Simulation summary

Calculations on a nanosheet of strontium hydride iodide (SrHI) with r²SCAN yield an electron affinity (EA) of 2.32 eV.

Calculations on a neutral missing Ag atom in Sn5Ag [#69] (supercell size: 24 atoms) with BEEF-vdW yield a density of states within about 0.4 eV of the Fermi energy of 0.465 states/eV per atom.